Calculated properties

1. HfZrNbGeO8 (P222): revTPSS (remark: doubtful: it includes the strain energy of another functional's geometry) enthalpy of mixing ΔH_mix from the P422 end members HfZrNb2O8 and HfZrGe2O8 -39.11 meV atom⁻¹